Computed values

At the r2SCAN+rVV10 level, an isolated Ga adatom on Ir(100) shows a distance to the nearest Ir atom (at the easiest hop's saddle) of 2.46 Å, a height above the clean surface's outermost atom (at the easiest hop's saddle) of 2.06 Å, a Bader charge (at the easiest hop's saddle) of 0.51 e and a magnitude of its Hirshfeld spin moment (at the easiest hop's saddle) of 0.00 μB.
According to r2SCAN+rVV10, a single Co adatom on the Cu(100) surface whose outermost layer is one-quarter Ir (remark: the adatom is partly embedded, or the surface buckles under it; the added element's arrangement is assumed) has a distance to the nearest Ir atom (at its lowest site) of 2.38 Å, a height above the clean surface's outermost atom (at its lowest site) of 1.49 Å, a Bader charge (at its lowest site) of 0.27 e and a magnitude of its Hirshfeld spin moment (at its lowest site) of 2.19 μB.